Calculated properties

1. hexagonal Ga4In2O9 (space group P63/mcm), temperature: 300: Boltzmann equation in r2SCAN orientation-averaged phonon thermal conductivity at 300 K from r²SCAN Boltzmann transport calculations 10.85 W/(m·K), lowest directional κ_L at 300 K (r2SCAN) 10.7 W/(m·K), κ_L,max/κ_L,min at 300 K (r2SCAN, BTE) 1.03, mean fractional phonon linewidth at T = 300 K from r²SCAN Boltzmann transport calculations 2.13 %, ratio of coherence conductivity κ_c to total lattice thermal conductivity κ_L at 300 K (BTE with the r2SCAN functional) 6.46 %